Within HSE03, HfRhP (Pnma) (-1.5% equibiaxial strain in (001)) is found to have an E(ε) − E(0) of 8.742 meV per atom and a mean biaxial stress (tension positive) of -6.377 GPa.